DFT results

compound, symmetry, case, functional, remark, result
clean monoclinic HfO2(-111) slab, -, "B atom (bonded to 3 Cl, and to O of the surface) of intact adsorbed BCl3, surface coverage 0.76 nm⁻²", HSE06 ΔSCF on r2SCAN+rVV10 geometries, not checked against measurements, core-level B 1s binding-energy shift (relative to B bonded to 3 Cl in gaseous BCl3) -2.11 eV
adsorbed AlCl2 on Mo(111), -, -, rev-vdW-DF2, -, net Bader charge on the adsorbate -0.32 e; work function change on adsorption (one adsorbate per 1.2 nm²) 0.31 eV; highest harmonic wavenumber of the adsorbate 337 cm-1
amorphous silicon oxycarbide with 9% C and no H (modelled as Si42C10O64), -, "reaction Si-C + H2 → Si-H + H-C of one molecule with one Si-C bond, at one 1.89 Å bond picked as typical, with the attacked Si bonded to 3 O and 1 C, and the leaving C to 4 Si at angles of 107°, 114° and 117° to the bond", r2SCAN+rVV10, this method missed its lab check on reaction energies; the glass is a bond-switching model, "free energy of reaction (each gas at 1 bar, 25 °C) 2.15 eV; free energy of reaction (each gas at 1 bar, 400 °C) 2.67 eV; free energy of reaction (each gas at 1 bar, 900 °C) 3.37 eV"
"bare Ge(100), with buckled dimers (p(2×2))", -, "surface Ge atom (bonded to 3 Ge, and to C of the adsorbate; 0.4 Å below the adsorbate-free surface's top heavy atom) beside reacted AlMe3 (split into C2H6Al (on Ge) and CH3 (on Ge)), coverage 0.78 per nm²", r2SCAN on r2SCAN+rVV10 geometries, other products may be lower, "Bader charge of Ge (ground state) 0.40 e; Bader charge of Ge (with the core hole, counting its charge) 0.07 e"
amorphous Si40O40N18C10H14 cell representing SiOCN with 11 at.% H, -, "reaction Si-C + NH3 → Si-NH2 + H-C of one molecule with one Si-C bond, at one 1.98 Å bond picked for a low transition state and for a low product, with the attacked Si bonded to 2 O, 1 N and 1 C, and the leaving C to 2 H and 2 Si at angles of 97°, 109° and 140° to the bond", r2SCAN on r2SCAN+rVV10 geometries, the same calculation in r2SCAN+rVV10 missed its lab check on reaction energies; the glass is a bond-switching model, "reaction energy (from the free gas and the empty glass, negative if favourable) -2.35 eV"
MoP, P-6m2, interstitial Ru, RPBE on r2SCAN geometries, not checked against measurements, solution energy (against bulk Ru) 5.27 eV
"(2×2)-O/Ru(0001) (0.25 ML, hcp hollow)", -, "C atom (in C9H9O3Ru; bonded to O and Ru, and to 3 Ru of the surface; one of 2 alike) of the adsorbed product of the step Ru(dmbd)(CO)3 → C9H9O3Ru* + H* (Ru(dmbd)(CO)3 dissociates at a C-H bond of one of the diene's methyls; dmbd = 2,3-dimethylbutadiene), surface coverage 0.99 nm⁻²", r2SCAN ΔSCF on r2SCAN+rVV10 geometries, "its lab check passed, but had no case like this; the product may have lower forms", "core-level C 1s binding energy (from the Fermi level, calibrated to one measured line) 285.49 eV"
α-cristobalite SiO2(101) with 4.9 single Si-OH groups per nm², -, "etch step (*O)Si(OH)3 + H2O(g) + H2O(g) → *OH + H2O(g) + Si(OH)4(g) (H2O breaking the last Si-O back bond, with a second H2O as the proton's relay; once the site has reacted with 2 H2O), 1.63 nm^2 surface supercell", ωB97M-V//r2SCAN+rVV10, r2SCAN+rVV10 missed its lab check on barriers; a higher saddle may lie on the way; the saddle covers only a later part of the step; the saddle covers only part of the step, reverse barrier (from the adsorbed products) 2.19 eV